Calculated properties

LAK + Boltzmann transport with a constant mean free path run on P2Ru2Y in I4/mmm, r2SCAN-relaxed structure (remark: not checked against measurements) finished: Δρ⊥/ρ0 (orbital, averaged over three axes, Bλ = 100 T·nm) = 0.74 %, Δρ⊥/ρ0 (orbital, averaged over three axes, Bλ = 1000 T·nm) = 17 %, orbital magnetoresistance with field parallel to current (average of three axes, B times mean free path = 100 T nm) = 0.42 %, orbital magnetoresistance with field parallel to current (average of three axes, B times mean free path = 1000 T nm) = 10 %
PBEsol + Boltzmann transport with a constant mean free path run on InMg3 in R-3m, r2SCAN-relaxed structure (remark: not checked against measurements) finished: Δρ⊥/ρ0 (orbital, averaged over three axes, Bλ = 100 T·nm) = 7.7 %, Δρ⊥/ρ0 (orbital, averaged over three axes, Bλ = 1000 T·nm) = 110 %, orbital magnetoresistance with field parallel to current (average of three axes, B times mean free path = 100 T nm) = 4.4 %, orbital magnetoresistance with field parallel to current (average of three axes, B times mean free path = 1000 T nm) = 49 %
HSE06 + Boltzmann transport with a constant mean free path run on Ga9Lu3Pd2 in Immm, relaxed using the r2SCAN functional, a the shortest axis and c the longest (remark: not checked against measurements) finished: Δρ⊥/ρ0 (orbital, averaged over three axes, Bλ = 100 T·nm) = 3.6 %, Δρ⊥/ρ0 (orbital, averaged over three axes, Bλ = 1000 T·nm) = 84 %, orbital magnetoresistance with field parallel to current (average of three axes, B times mean free path = 100 T nm) = 1.3 %, orbital magnetoresistance with field parallel to current (average of three axes, B times mean free path = 1000 T nm) = 17 %
r2SCAN + spin-orbit coupling + Boltzmann transport with a constant mean free path run on Re7B3 in P63mc, r2SCAN structure (remark: not checked against measurements) finished: Δρ⊥/ρ0 (orbital, averaged over three axes, Bλ = 100 T·nm) = 2.3 %, Δρ⊥/ρ0 (orbital, averaged over three axes, Bλ = 1000 T·nm) = 48 %, orbital magnetoresistance with field parallel to current (average of three axes, B times mean free path = 100 T nm) = 0.79 %, orbital magnetoresistance with field parallel to current (average of three axes, B times mean free path = 1000 T nm) = 14 %
r2SCAN + spin-orbit coupling + Boltzmann transport with a constant mean free path run on ThCr2Si2-type BaRu2As2 in I4/mmm, r2SCAN structure (remark: not checked against measurements) finished: Δρ⊥/ρ0 (orbital, averaged over three axes, Bλ = 100 T·nm) = 0.39 %, Δρ⊥/ρ0 (orbital, averaged over three axes, Bλ = 1000 T·nm) = 25 %, orbital magnetoresistance with field parallel to current (average of three axes, B times mean free path = 100 T nm) = 0.12 %, orbital magnetoresistance with field parallel to current (average of three axes, B times mean free path = 1000 T nm) = 4.5 %
r2SCAN + Boltzmann transport with a constant mean free path run on FeSi-type AlPt, r2SCAN-relaxed structure (remark: not checked against measurements) finished: Δρ⊥/ρ0 (orbital, averaged over three axes, Bλ = 100 T·nm) = 1.6 %, Δρ⊥/ρ0 (orbital, averaged over three axes, Bλ = 1000 T·nm) = 71 %, orbital magnetoresistance with field parallel to current (average of three axes, B times mean free path = 100 T nm) = 0.40 %, orbital magnetoresistance with field parallel to current (average of three axes, B times mean free path = 1000 T nm) = 11 %
HSE06 + Boltzmann transport with a constant mean free path run on hcp Mg in P63/mmc, r2SCAN structure (remark: not checked against measurements) finished: Δρ⊥/ρ0 (orbital, averaged over three axes, Bλ = 100 T·nm) = 3.0 %, Δρ⊥/ρ0 (orbital, averaged over three axes, Bλ = 1000 T·nm) = 68 %, orbital magnetoresistance with field parallel to current (average of three axes, B times mean free path = 100 T nm) = 1.3 %, orbital magnetoresistance with field parallel to current (average of three axes, B times mean free path = 1000 T nm) = 27 %
PBEsol + Boltzmann transport with a constant mean free path run on B2C2La in P4/mbm, r2SCAN-relaxed structure (remark: not checked against measurements) finished: Δρ⊥/ρ0 (orbital, averaged over three axes, Bλ = 100 T·nm) = 0.46 %, Δρ⊥/ρ0 (orbital, averaged over three axes, Bλ = 1000 T·nm) = 15 %, orbital magnetoresistance with field parallel to current (average of three axes, B times mean free path = 100 T nm) = 0.078 %, orbital magnetoresistance with field parallel to current (average of three axes, B times mean free path = 1000 T nm) = 3.0 %
HSE06 + Boltzmann transport with a constant mean free path run on ScZn12 in I4/mmm, r2SCAN-relaxed structure (remark: not checked against measurements) finished: Δρ⊥/ρ0 (orbital, averaged over three axes, Bλ = 100 T·nm) = 3.0 %, Δρ⊥/ρ0 (orbital, averaged over three axes, Bλ = 1000 T·nm) = 73 %, orbital magnetoresistance with field parallel to current (average of three axes, B times mean free path = 100 T nm) = 1.9 %, orbital magnetoresistance with field parallel to current (average of three axes, B times mean free path = 1000 T nm) = 31 %
PBEsol + Boltzmann transport with a constant mean free path run on LuNiAl4 in Cmcm, r2SCAN structure, axes a < c < b (remark: not checked against measurements) finished: Δρ⊥/ρ0 (orbital, averaged over three axes, Bλ = 100 T·nm) = 2.7 %, Δρ⊥/ρ0 (orbital, averaged over three axes, Bλ = 1000 T·nm) = 55 %, orbital magnetoresistance with field parallel to current (average of three axes, B times mean free path = 100 T nm) = 1.8 %, orbital magnetoresistance with field parallel to current (average of three axes, B times mean free path = 1000 T nm) = 28 %
r2SCAN + spin-orbit coupling + Boltzmann transport with a constant mean free path run on CuSnZr in Pnma, crystal structure from r2SCAN, cell edges b, a, c in order of increasing length (remark: not checked against measurements) finished: Δρ⊥/ρ0 (orbital, averaged over three axes, Bλ = 100 T·nm) = 2.0 %, Δρ⊥/ρ0 (orbital, averaged over three axes, Bλ = 1000 T·nm) = 44 %, orbital magnetoresistance with field parallel to current (average of three axes, B times mean free path = 100 T nm) = 0.69 %, orbital magnetoresistance with field parallel to current (average of three axes, B times mean free path = 1000 T nm) = 17 %
PBEsol + Boltzmann transport with a constant mean free path run on Ge6Lu4Ru7 in Im-3m, r2SCAN-relaxed structure (remark: not checked against measurements) finished: Δρ⊥/ρ0 (orbital, averaged over three axes, Bλ = 100 T·nm) = 3.9 %, Δρ⊥/ρ0 (orbital, averaged over three axes, Bλ = 1000 T·nm) = 76 %, orbital magnetoresistance with field parallel to current (average of three axes, B times mean free path = 100 T nm) = 2.2 %, orbital magnetoresistance with field parallel to current (average of three axes, B times mean free path = 1000 T nm) = 21 %
PBEsol + Boltzmann transport with a constant mean free path run on arsenopyrite-type CoSb2, crystal structure from r2SCAN, cell edges b, a, c in order of increasing length (remark: not checked against measurements) finished: Δρ⊥/ρ0 (orbital, averaged over three axes, Bλ = 100 T·nm) = 2.5 %, Δρ⊥/ρ0 (orbital, averaged over three axes, Bλ = 1000 T·nm) = 130 %, orbital magnetoresistance with field parallel to current (average of three axes, B times mean free path = 100 T nm) = 0.79 %, orbital magnetoresistance with field parallel to current (average of three axes, B times mean free path = 1000 T nm) = 19 %
HSE06 + Boltzmann transport with a constant mean free path run on AgAuCd2 in Fm-3m, r2SCAN-relaxed structure (remark: not checked against measurements; the lattice has imaginary phonons at 295 K in one or more functionals) finished: Δρ⊥/ρ0 (orbital, averaged over three axes, Bλ = 100 T·nm) = 0.62 %, Δρ⊥/ρ0 (orbital, averaged over three axes, Bλ = 1000 T·nm) = 22 %, orbital magnetoresistance with field parallel to current (average of three axes, B times mean free path = 100 T nm) = 0.32 %, orbital magnetoresistance with field parallel to current (average of three axes, B times mean free path = 1000 T nm) = 11 %
LAK + Boltzmann transport with a constant mean free path run on Pd13Ga5 in C2/m, r2SCAN structure, axes b < c < a (remark: not checked against measurements) finished: Δρ⊥/ρ0 (orbital, averaged over three axes, Bλ = 100 T·nm) = 4.3 %, Δρ⊥/ρ0 (orbital, averaged over three axes, Bλ = 1000 T·nm) = 82 %, orbital magnetoresistance with field parallel to current (average of three axes, B times mean free path = 100 T nm) = 2.3 %, orbital magnetoresistance with field parallel to current (average of three axes, B times mean free path = 1000 T nm) = 34 %
HSE06 + Boltzmann transport with a constant mean free path run on Pt3Zr5 in P63/mcm, r2SCAN-relaxed structure (remark: not checked against measurements) finished: Δρ⊥/ρ0 (orbital, averaged over three axes, Bλ = 100 T·nm) = 3.6 %, Δρ⊥/ρ0 (orbital, averaged over three axes, Bλ = 1000 T·nm) = 63 %, orbital magnetoresistance with field parallel to current (average of three axes, B times mean free path = 100 T nm) = 1.7 %, orbital magnetoresistance with field parallel to current (average of three axes, B times mean free path = 1000 T nm) = 16 %
LAK + Boltzmann transport with a constant mean free path run on In8La2Rh in P4/mmm, r2SCAN-relaxed structure (remark: not checked against measurements) finished: Δρ⊥/ρ0 (orbital, averaged over three axes, Bλ = 100 T·nm) = 3.0 %, Δρ⊥/ρ0 (orbital, averaged over three axes, Bλ = 1000 T·nm) = 63 %, orbital magnetoresistance with field parallel to current (average of three axes, B times mean free path = 100 T nm) = 1.5 %, orbital magnetoresistance with field parallel to current (average of three axes, B times mean free path = 1000 T nm) = 21 %
r2SCAN + spin-orbit coupling + Boltzmann transport with a constant mean free path run on Ni2TaTe3 in P21/m, crystal structure from r2SCAN, cell edges b, a, c in order of increasing length (remark: not checked against measurements; without dispersion, so weakly bound layers or chains may lie too far apart) finished: Δρ⊥/ρ0 (orbital, averaged over three axes, Bλ = 100 T·nm) = 2.7 %, Δρ⊥/ρ0 (orbital, averaged over three axes, Bλ = 1000 T·nm) = 74 %, orbital magnetoresistance with field parallel to current (average of three axes, B times mean free path = 100 T nm) = 2.2 %, orbital magnetoresistance with field parallel to current (average of three axes, B times mean free path = 1000 T nm) = 49 %
LAK + Boltzmann transport with a constant mean free path run on S2SnTa in P63/mmc, r2SCAN-relaxed structure (remark: not checked against measurements) finished: Δρ⊥/ρ0 (orbital, averaged over three axes, Bλ = 100 T·nm) = 1.7 %, Δρ⊥/ρ0 (orbital, averaged over three axes, Bλ = 1000 T·nm) = 24 %, orbital magnetoresistance with field parallel to current (average of three axes, B times mean free path = 100 T nm) = 0.56 %, orbital magnetoresistance with field parallel to current (average of three axes, B times mean free path = 1000 T nm) = 4.3 %
r2SCAN + Boltzmann transport with a constant mean free path run on Al2NiSc in Cmcm, DFT-r2SCAN optimised structure, a0 < c0 < b0 (remark: not checked against measurements) finished: Δρ⊥/ρ0 (orbital, averaged over three axes, Bλ = 100 T·nm) = 0.75 %, Δρ⊥/ρ0 (orbital, averaged over three axes, Bλ = 1000 T·nm) = 21 %, orbital magnetoresistance with field parallel to current (average of three axes, B times mean free path = 100 T nm) = 0.38 %, orbital magnetoresistance with field parallel to current (average of three axes, B times mean free path = 1000 T nm) = 10 %
PBEsol + Boltzmann transport with a constant mean free path run on AuITe2 in Pmma, r2SCAN-optimized geometry with lattice parameters b < c < a (remark: not checked against measurements; without dispersion, so weakly bound layers or chains may lie too far apart; its Fermi surface is small, so slight doping could change this greatly) finished: Δρ⊥/ρ0 (orbital, averaged over three axes, Bλ = 100 T·nm) = 2.4 %, Δρ⊥/ρ0 (orbital, averaged over three axes, Bλ = 1000 T·nm) = 140 %, orbital magnetoresistance with field parallel to current (average of three axes, B times mean free path = 100 T nm) = 0.24 %, orbital magnetoresistance with field parallel to current (average of three axes, B times mean free path = 1000 T nm) = 2.8 %
r2SCAN + Boltzmann transport with a constant mean free path run on Ca2AgSi3 in Fmmm, r2SCAN structure, axes a < b < c (remark: not checked against measurements) finished: Δρ⊥/ρ0 (orbital, averaged over three axes, Bλ = 100 T·nm) = 0.70 %, Δρ⊥/ρ0 (orbital, averaged over three axes, Bλ = 1000 T·nm) = 35 %, orbital magnetoresistance with field parallel to current (average of three axes, B times mean free path = 100 T nm) = 0.16 %, orbital magnetoresistance with field parallel to current (average of three axes, B times mean free path = 1000 T nm) = 2.6 %
HSE06 + Boltzmann transport with a constant mean free path run on HgTl in Pm-3m, r2SCAN-relaxed structure (remark: not checked against measurements) finished: Δρ⊥/ρ0 (orbital, averaged over three axes, Bλ = 100 T·nm) = 0.42 %, Δρ⊥/ρ0 (orbital, averaged over three axes, Bλ = 1000 T·nm) = 15 %, orbital magnetoresistance with field parallel to current (average of three axes, B times mean free path = 100 T nm) = 0.17 %, orbital magnetoresistance with field parallel to current (average of three axes, B times mean free path = 1000 T nm) = 4.9 %
r2SCAN + Boltzmann transport with a constant mean free path run on Chevrel-phase Mo3S4, r2SCAN-relaxed structure (remark: not checked against measurements) finished: Δρ⊥/ρ0 (orbital, averaged over three axes, Bλ = 100 T·nm) = 2.0 %, Δρ⊥/ρ0 (orbital, averaged over three axes, Bλ = 1000 T·nm) = 55 %, orbital magnetoresistance with field parallel to current (average of three axes, B times mean free path = 100 T nm) = 1.0 %, orbital magnetoresistance with field parallel to current (average of three axes, B times mean free path = 1000 T nm) = 24 %